When lithium scandate in R-3m is calculated with HSE06, the formation energy per atom is -2.99 eV per atom.